DFT-LDA gives Sn2CdTeS2 (Cmcm, No. 63) (remark: doubtful: the cell and its end members may not have kept one structure) an energy of mixing ΔE_mix (reference states: Sn2CdS3 and Sn2CdTe3, both in space group I4/mmm) of 75.99 meV atom⁻¹.